compound; space group; functional; ρλ along the worst axis [×10⁻¹⁶ Ω m²]
Ca2PtCuAl4; Amm2; r2SCAN meta-GGA; 18.0